First-principles data

At the LDA level, a S atom occupying a Se lattice site (site 1 of 2) in rhombohedral MgScSe<sub>2</sub> (R3m) (sublattice concentration 1/14) shows a density of states within about 0.4 eV of the Fermi level of 0.516 states/eV per atom.

At the OFR2 level, rhombohedral LaO<sub>6</sub>ScTi<sub>2</sub> (R3) shows a density of states within about 0.4 eV of the Fermi level of 0.451 states/eV per atom, a spin polarisation near the Fermi level of 91.31 % and a largest spin moment on one atom of 0.921 μB.

At the PBEsol level, a Cd atom occupying an Al lattice site in trigonal Ag<sub>4</sub>AlCu<sub>3</sub> (P3m1) (sublattice concentration 1/4) shows a density of states within about 0.4 eV of the Fermi level of 0.285 states/eV per atom.

At the optB88-vdW level, a neutral Pd antisite on the Pt site (site 1 of 2) in triclinic In<sub>4</sub>Pd<sub>5</sub>Pt<sub>4</sub> (P-1) (26-atom host supercell) shows a density of states within about 0.4 eV of the Fermi level of 0.425 states/eV per atom.

According to rMS-RPBEl, a (100) slab of orthorhombic BaCrO<sub>4</sub> (Pnma) (13.5 Å thick film) (remark: doubtful: it includes the strain energy of another functional's geometry) has a surface energy of 0.31 J/m2.

According to r2SCAN+rVV10, the (100) surface of TiCo (Pnma) (5.2 Å film) has a work function of 3.46 eV.

According to r2SCAN+D3(BJ), monoclinic B<sub>2</sub>F<sub>8</sub>Mg (C2/m) (remark: doubtful) has a lattice constant c of 5.563 Å and a mean spacing of the layers of 5.563 Å.

According to r2SCAN, a Zr atom occupying a Cu lattice site (site 1 of 2) in kesterite Cu<sub>2</sub>S<sub>4</sub>SnZn (sublattice concentration 1/8) has a substitution energy of 0.02 eV.

At the r2SCAN level, a H atom occupying an O lattice site (next to 2 As and 1 Ru) in tetragonal AsO<sub>4</sub>Ru (I4<sub>1</sub>md) (sublattice concentration 1/16) shows a lattice constant a of 6.376 Å, a lattice constant c of 6.020 Å, a mean distance from the doped site to its 3 nearest neighbours of 1.993 Å and a change in volume per atom of 1.087 %.

According to evGW0@r2SCAN, monoclinic Cd<sub>2</sub>HgMgTe<sub>6</sub>Zn<sub>2</sub> (Cm) has a calculated band gap of 1.76 eV.

At the DD-RSH-CAM level, a neutral O self-interstitial in monoclinic C<sub>2</sub>LaLiO<sub>6</sub> (C2/c) (40-atom host supercell) shows a calculated widest gap near the Fermi level of 9.332 eV and a calculated gap between filled and empty levels of 9.332 eV.

According to LDA, a (110) slab of cubic Ga<sub>2</sub>LaSc (Fm-3m) (5.0 Å thick film) has a work function of 3.21 eV.

At the OFR2 level, monoclinic AsGePZn (Cc) shows a hole mass (harmonic mean over directions) of 0.143 m_e.

At the r2SCAN level, a (110) slab of half-Heusler GeNiTi (7.9 Å thick film) shows a mean distance to the nearest neighbour of 2.363 Å, a distance between the film's outermost nuclei of 5.928 Å and a shortest distance between two atoms of 2.348 Å.

At the PBEsol+D3(BJ) level, a neutral Sb vacancy in cubic Li<sub>2</sub>NaSb (Fm-3m) (32-atom host supercell) (remark: doubtful: the moment doesn't fit the electron count, so bands are partly filled on this k-mesh) shows a calculated widest gap near the Fermi level of 0.272 eV and a calculated gap between filled and empty levels of 0.000 eV.

At the r2SCAN level, a (100) slab of monoclinic CN<sub>2</sub>Na<sub>2</sub> (C2/m) (7.1 Å thick film) shows a calculated smallest direct gap of 2.992 eV.

According to PET-OMat-S (machine-learned potential), a neutral Te vacancy (site 1 of 3) in Cd8Se3Te5 (Cm) (32-atom cell, from the pure elements) has a defect formation energy of 2.29 eV.

At the r2SCAN+D3(BJ) level, tetragonal AlInLa<sub>4</sub>O (I4mm) shows an energy of formation of -1.15 eV/atom.

According to PET-OMat-S+D3(BJ) (machine-learned potential), orthorhombic AlGaS<sub>3</sub> (Cmc2<sub>1</sub>) has a lowest optical phonon at the zone centre (negative if imaginary) of 62.62 cm⁻¹.

According to HSE06, monoclinic Al<sub>3</sub>Ga<sub>3</sub>N<sub>5</sub>P (Pm) has a calculated widest gap near the Fermi level of 0.629 eV and a calculated gap between filled and empty levels of 0.629 eV.

At the HISS level, a Se atom occupying a Te lattice site in tetragonal TeZr<sub>3</sub> (P4/mmm) (sublattice concentration 1/8) shows a density of states within about 0.4 eV of the Fermi level of 0.599 states/eV per atom.

According to r2SCAN, a neutral Cu antisite on the Ge site in hexagonal Cu<sub>3</sub>Ge (P6<sub>3</sub>/mmc) (24-atom host supercell) has a mean outward shift of the defect site's first shell of neighbours of -0.025 Å and a largest shift of a host atom of 0.051 Å.

According to r2SCAN+rVV10, a Pt atom occupying a Ni lattice site in rhombohedral CuNiSrZn (R3m) (sublattice concentration 1/8) has a density of states within about 0.4 eV of the Fermi level of 0.464 states/eV per atom.

At the PBEsol level, a (110) slab of tetragonal N<sub>4</sub>Nb<sub>2</sub>TaTi (P4mm) (4.3 Å thick film) shows a surface energy of 1.41 J/m2.